DFT results

Formula  Case  Theory  Remark  Integral reaction energy at this coverage, averaged from zero coverage [eV]
SrO-terminated tetragonal SrTiO3(001), hydroxylated and reconstructed, with bridging OH (two Sr each) and lattice OH, and F in place of 0.8 OH per nm²  reaction OH(surface) + HF(g) → F(surface) + H2O(g), in-plane supercell area: 1.21 nm2  (RPA+rSE)@PBEsol//r2SCAN+rVV10  not checked against measurements; rSE may overbind here  -0.82